{"formula": "the reaction Ru(dmbd)(CO)3* + O* → Ru(CH3C(CH)C(CH2)CH3)(CO)3* + OH* on Ru(10-15)", "case": "dmbd: 2,3-dimethylbutadiene", "xc": "RPBE//rev-vdW-DF2", "remark": "only an estimate, as no saddle converged", "E_act vs. separately adsorbed reactants [eV]": 1.96}